First-principles data

amorphous HfO2 with 6.7 OH per nm², C atom (bonded to 3 H and N; one of 4 alike) of intact adsorbed SiH2(NMe2)2, coverage 0.84 per nm²
functional: r2SCAN+rVV10
remark: one small patch, and a learned potential made the glass
shortest bond length C-H: 1.09 Å
longest bond length C-H: 1.10 Å
bond length C-N: 1.48 Å
height above the adsorbate-free surface's top heavy atom: -0.6 Å

pristine molybdenum (110) substrate, C atom (bonded to 2 H, C and Si) of intact adsorbed (3-aminopropyl)triethoxysilane, θ = 0.65 nm⁻²
functional: r2SCAN+rVV10
shortest bond length C-H: 1.10 Å
longest bond length C-H: 1.13 Å
bond length C-C: 1.54 Å
bond length C-Si: 1.87 Å
height above the adsorbate-free surface's top heavy atom: 2.9 Å